DFT results

Compound, Symmetry, Case, Theory, Remark, Result
tetragonal Mo5Si3 (001), I4/mcm, slab: large, r2SCAN meta-GGA, -, E_ads(O) from r2SCAN -1.45 eV
K2Nb(O2)F5, Cmcm, -, r2SCAN+rVV10, -, calculated band gap Eg 3.6 eV
Ba7SrBi4Rh3IrO20, P1, -, r2SCAN+rVV10, -, formation energy per atom -2.0 eV per atom
RbK2PrV2O8, C2/c, -, r2SCAN meta-GGA, 4f moments left out, net magnetization 0.0 Bohr magnetons per atom
TiNb3O6, R-3, -, HSE06 hybrid DFT, -, calculated lowest direct bandgap 1.53 eV; calculated band gap including spin-orbit coupling 1.36 eV
Lu2Pd, I4/mmm, -, r2SCAN meta-GGA, -, volume 24 Å3/atom
LuPuO4, R-3m, -, "r2SCAN, Reuss's bound at 300 K", -, bulk modulus (Reuss bound) at 300 K calculated with r²SCAN 193.5 GPa
BaY2Te4, I-42d, (110) surface, r2SCAN+rVV10, may be polar, surface energy 0.6 J m⁻²
Th3Co3Sn4, I-43d, -, r2SCAN meta-GGA, -, formation energy per atom -0.4 eV per atom
Al3IrS6, Cc, -, r2SCAN+rVV10, -, volume 18 Å3/atom
ZnZr(PO4)2, I-4m2, -, r2SCAN meta-GGA, -, compression modulus 179 GPa
GdHf7HO15, P1, -, r2SCAN meta-GGA, -, compression modulus 199 GPa
LiSc7Al(NH)(NH2)3F20, P1, -, r2SCAN meta-GGA, -, net magnetization 0.0 Bohr magnetons per atom
Sr6Mg2Sb2Te5 (10-14), R-3m, -, r2SCAN+rVV10, may be polar, surface energy 0.7 J m⁻²
GaAl5P6, P31m, (11-20) surface, r2SCAN+rVV10, -, surface energy 1.0 J m⁻²
TlRh3O6, Cmmm, -, r2SCAN meta-GGA, the magnetic order is undecided, net magnetization 0.0 Bohr magnetons per atom